compound	symmetry	method	remark	magnetic moment per atom [μB per atom]
Ga<sub>5</sub>Ti<sub>2</sub>Zr	P4/mbm	r²SCAN+rVV10	-	0.0
Ba2DyV3O11	P21/c	r²SCAN	4f moments left out	0.0
As<sub>31</sub>BiMg<sub>8</sub>Si<sub>16</sub>Zn<sub>8</sub>	P1	HSEsol	-	0.0
LiNbO3-type manganese metastannate	-	r²SCAN+U+rVV10	-	0.0
Mg7In4	P-6m2	r²SCAN	-	0.0
AuGeLa	P6<sub>3</sub>mc	r²SCAN+rVV10	-	0.0
LaSe<sub>8</sub>Zr<sub>4</sub>	R-3m	r²SCAN	-	0.0
Mn<sub>16</sub>O<sub>31</sub>Se	Cm	HSE	the magnetic order is undecided	0.1